Simulation summary

Formula, Symmetry, Case, Theory, Remark, Result
Ga3-coordinated S that takes the place of an N dangling-bond atom near the interface of SiO2 deposited on polar-face Al0.25Ga0.75N, -, "depth 1.1 Å in the Al0.25Ga0.75N, N-polar (000-1) face against SiO2, interface 2", HSE, one site in one model, "net spin magnetic moment in charge state +1 1 μ_B; length of the shortest bond formed by the S atom, with Ga, charge state +1 2.223 Å; IAO charge of the S atom, charge state +1 -0.14 e; maximum Hirshfeld spin moment on a single atom (O), charge state +1 0.75 μ_B"
rutile TiO2 with 1 Pb for Ti and 2 F for O in 16 formula units, -, "lowest arrangement found, stress-free, space group C2, the ideal rutile cell's axes a ≤ b, single domain at 0 K and fixed strain", GGA-PBEsol, "the same calculation in r2SCAN+rVV10 missed its lab check; the rutile cell can't hold a distortion that may lower it; a very soft mode makes the permittivity uncertain along one axis; the cell is polar, so this may be a frozen ferroelectric's response; the gap is narrow, which makes responses unsure; undoped rutile TiO2 comes out much too soft", ⟨ε_s⟩ 229; static dielectric constant along a 169; static ε_r along b 169; static permittivity ε_c 351
elementary step RhO(CH2CHCH2)* + * → RhO* + CH2CHCH2* on Rh(100), -, -, harmonic transition-state theory on r2SCAN+rVV10//rev-vdW-DF2, the same calculation in rev-vdW-DF2 missed its lab check on barriers, "lg(k_fwd/s⁻¹) at 200 °C 9.7; lg(k_fwd/s⁻¹) at 300 °C 10.3; lg(k_fwd/s⁻¹) at 400 °C 10.8; log10 of the reverse rate constant in s⁻¹ at 300 °C, per site at unit coverages 9.9"
a 4-atom Zn cluster on Mo(110), -, unreacted with the surface, GGA-PBEsol, the same calculation in r2SCAN+rVV10 missed its lab check, "heaped or upright form energy, taken relative to the flat-lying form 1.10 eV"
amorphous In-Ga-Zn oxide (In:Ga:Zn = 3:2:1), -, "Zn atom (with a share of the trapped electrons; neighbours O at 2.02, 2.06 and 2.10 Å; nearest metal Ga at 2.71 Å; 1.48 Å from the defect) at an O vacancy (charge 0; the missing O was bonded to 2 In, 1 Ga and 1 Zn; nearest metals Zn at 1.5 Å, Ga at 1.7 Å, In at 2.2 Å, In at 2.7 Å and In at 3.2 Å)", HSE06 ΔSCF on r2SCAN geometries, not checked against measurements; a learned potential made the glass, Zn 2p XPS binding energy shift vs. the mean over Zn atoms in the defect-free film 0.34 eV
amorphous In-Ga oxide (In:Ga = 1:1), -, "13 O atoms (those within 4 Å of the defect) at an O vacancy holding one H (charge -1; as H on metal; the missing O was bonded to 1 In and 2 Ga; nearest metals Ga at 1.6 Å, Ga at 1.6 Å, In at 2.3 Å, In at 3.4 Å and Ga at 3.6 Å)", r²SCAN, "not checked against measurements; a learned potential made the glass; metals trap two of the electrons, and in HSE06 such forms are almost never as stable as charge +1; without the cell's charged background, about 0.2 eV higher per unit of positive charge", mean initial-state ΔE_B(O 1s) relative to the same atoms with no defect -0.18 eV
SiO2 on Si0.75Ge0.25(001) strained to Si, -, O atom (bonded to 2 Si at 1.62 to 1.65 Å with an angle of 135°; 3.3 Å from the defect's centre; 1.1 Å into the amorphous SiO2 from the interface) at a Si vacancy (charge 0; 2.0 Å into the Si0.75Ge0.25 from the interface) in a stack, HSE, one small model of the interface; the alloy is an ordered stand-in; atoms move off their sites, net charge on O from ground-state IAO population analysis -0.92 e
"hydroxylated HfO2 (monoclinic) (-111), 2.3 terminal + 2.3 bridging OH/nm^2", -, "reaction O-H* + NiCp2 → O-Ni(C5H5)* + CpH (first ligand exchange), 1.31 nm² supercell", ωB97M-V//r2SCAN+rVV10, r2SCAN+rVV10 missed its lab check on barriers; a higher saddle may lie on the way; a spin crossing wasn't calculated; the saddle may be that of another motion, "E_a from an intermediate 1.53 eV; saddle-point energy relative to the separated reactants 0.40 eV; reverse barrier relative to an intermediate state 1.31 eV; maximum uphill energy along the full pathway through desorption, from any state to any later one 1.53 eV"
S diffusing along the Σ11 (113)[1-10] STGB of fcc Au, -, -, r²SCAN, this method missed its lab check, "ΔE_seg (reference: most stable solute site in bulk Au, negative = segregation favored) -0.30 eV"
NiSi, Pnma, "defect pair of platinum and off-center nitrogen, each replacing one nickel atom,, MnP structure type, 96-site cell, separated by 3.45 Å (3.34 Å between the unrelaxed lattice sites), 1 common host neighbour(s), N with 3 Si and 1 Ni neighbours", PBEsol on rescaled r2SCAN geometries, not checked against measurements; may include binding to the vacancy beside N, binding energy (positive for attraction) 0.117 eV
Ga-Zn-O in the amorphous phase (Ga:Zn at. ratio 1:5), -, "O atom (of a hydroxyl; neighbours Zn at 1.92 Å (which has 4 O), Zn at 2.08 Å (5 O), Zn at 2.09 Å (4 O); H at 1.003 Å; 1.0 Å from the defect) at interstitial H (charge +1; as a hydroxyl; nearest metals Zn at 2.5 Å, Zn at 2.6 Å, Zn at 2.6 Å, Zn at 2.7 Å and Zn at 2.7 Å)", r²SCAN, "not checked against measurements; a learned potential made the glass; includes a lasting rearrangement of the glass; without the cell's charged background, about 0.2 eV higher per unit of positive charge; with the core hole its sign may differ", initial-state O 1s core-level shift (CLS) from the mean O binding energy in the defect-free film 0.85 eV; initial-state O 1s core-level binding energy shift relative to the same atom in the defect-free structure 0.90 eV
single N atom adsorbed on Al(110), -, -, transition-state theory on RPBE with r2SCAN+rVV10's prefactor, the same calculation in r2SCAN+rVV10 missed its lab check on barriers, per-path rate constant for hopping in the lowest-barrier direction at 25 °C 310 s⁻¹; per-path rate constant for hopping in the lowest-barrier direction at 100 °C 41000 s⁻¹; per-path rate constant for hopping in the lowest-barrier direction at 250 °C 1.1e+07 s⁻¹; per-path rate constant for hopping in the lowest-barrier direction at 400 °C 2.5e+08 s⁻¹
GaN, -, "Mn–Ca defect pair (Mn_Ga–Ca_Ga), charge -1, spin 2, about Cs symmetry, nucleus: Ga with 4 N at 1.90 to 1.96 Å, 3.29 Å from the atom with the most spin, mean of 2 alike", r2SCAN on HSE06 geometries, -, ⁶⁹Ga quadrupolar coupling constant C_Q -10.7 MHz; net spin within the atom's Voronoi cell 0.008 electrons
cubic SrTiO3, Pm-3m, Au incorporated on the Ti sublattice, r²SCAN, the spin is unsure, "number of unpaired electrons (q = +1) 0.0; number of unpaired electrons (q = 0) 1; number of unpaired electrons (q = -3) 0.0; local magnetic moment on the Au atom in charge state 0, within its PAW sphere 0.40 μ_B"
"(Al, P) co-doped monoclinic Hf0.5Zr0.5O2 (P21/c) with 6.25% Al and 6.25% P on the cation sites", -, "0 GPa, Hf14Zr14Al2P2O64 quasirandom supercell, single configuration", HSE, not checked against measurements; a more distorted form of the stress-free monoclinic phase is lower, calculated VBM–CBM gap (counting any defect levels) 5.45 eV
beta-Ga2O3, -, "Os incorporated on the Ga sublattice, charge +1, spin 1, on the Ga site with 6 O at a mean 2.00 Å, about Cs symmetry, nucleus: Ga with 4 O at 1.82 to 1.88 Å, 3.38 Å from the atom with the most spin, mean of 2 alike", r2SCAN on HSE06 geometries, "the sign means little, as η is near 1", ⁶⁹Ga quadrupolar coupling constant C_Q -22.2 MHz
monoclinic ZrO2, P21/c, "Mg–C defect pair (Mg_Zr–C_O), charge +1, spin 1/2, on the O site with 3 Zr at a mean 2.09 Å, about C1 symmetry, nucleus: C with 2 O at 1.36 to 1.40 Å, 1 Mg at 2.10 Å and 1 Zr at 2.36 Å, part of the defect and with the most spin", r2SCAN on HSE06 geometries, this charge is never the stable one, net spin within the atom's Voronoi cell 0.534 electrons
interstitial O near the interface of SiO2 on the polar faces of 4H-SiC, -, "0.7 Å into the amorphous SiO2 from interface 1, the Si face, (0001), of 4H-SiC against SiO2, bonded to 1 C + 1 Si at charge +2, bonded to 1 Si at charge -2", HSE, one site in one model; one charge is only metastable; this method missed its lab check; includes rebonding, vertical -1 → 0 trap level referenced to the VBM of 4H-SiC 1.09 eV; energy gained by relaxing the defect in charge state 0 from the geometry of charge state -1 2.83 eV; ΔQ = (Σ m_i ΔR_i²)^½ between charge states 0 and -1 3.8 amu^½ Å
2H-WSe2, P63/mmc, "Re on W's site, 2H polytype, at the measured lattice, charge -1, atom: Re with 6 Se at 2.46 to 2.55 Å and 2 W at 3.01 to 3.02 Å, part of the defect", PBEsol ΔSCF on r2SCAN geometries, "such values missed their lab check, which had only other elements; the frozen core may make Re's shifts too large", Re 4f core-level binding energy shift relative to substitutional Re on the W site in charge state +1 -1.35 eV
β-Si3N4, P63/m, "Al on Si's site next to Si on N's site, in its lowest form at each charge", r²SCAN, the pair may not be bound; not checked against measurements, "ε(2+/0) − E_v 1.21 eV; dε(+2/0)/dP, referenced to the VBM 30 meV/GPa; pressure dependence of the (+2/0) level depth below E_C, d(E_C − E_T)/dP -15 meV/GPa"
"the aqueous conversion of [Mg(C10H12N2O8)(H2O)]²⁻ (distorted octahedral, singlet, ligand bound by 2 amine N and 3 carboxyl O) to [Mg(C10H12N2O8)]²⁻ (octahedral, singlet, ligand bound by 2 amine N and 4 carboxyl O)", -, "balanced by liquid water; ligand, in any protonation state: ethylenediaminetetraacetate", r2SCAN-D4/SMD//B3LYP-D4 with no outer waters, not checked against measurements, standard Gibbs free energy change at 25 °C -9.0 kJ mol⁻¹
reactant complex of the gas-phase reaction Hf(CH3)2Cp2 + Si(OH)(OSiH3)3 → Hf(CH3)2Cp(OH) + Si(OSiH3)3(cyclo[CHCHCHCHCH]), -, singlet; second reactant: a molecular model of a lone silanol; surface modeled: silica, PW6B95-D3(BJ)//ωB97X-D3(BJ), not checked against measurements, enthalpy at 298 K with respect to the infinitely separated reactants -34.5 kJ mol⁻¹
wurtzite-phase Al0.67Sc0.33N(0001) layer between two molybdenum (110) contacts held at the same potential, -, "8 cation planes thick, ordered alloy with zigzag chains of the rarer cation, bcc Mo strained to fit the film, abrupt single-domain model, with 1/3 N added for each outermost cation at its top interface, polarized away from the top interface", LDA on r2SCAN+rVV10 geometries, not checked against measurements; an electrode reconstructed; includes any change in the interface's reconstruction, "formation energy with respect to the stoichiometric interface and N2 at 0 K, without corrections -1.60 eV per N added"
CuAl2, I4/mcm, "randomly placed Nb atoms on Al sites, 6.2 per 100 lattice sites, or 9% of the Al sites", LDA on PBEsol geometries, -, "g(E_F), electronic density of states per atom at the Fermi level 0.38 states/(eV atom)"